compound & space group & functional & calculated band gap [eV] \\
\hline
Ba$_{2}$Sr$_{3}$Al$_{5}$Ge & P$\bar{6}$m2 & r2SCAN & 0.00 \\